Computed values

r²SCAN predicts that a Fe3 Mn1 Ni1(1 1 0) slab (I4mm) (9.8 Å thick) has a workfunction of 4.42 eV.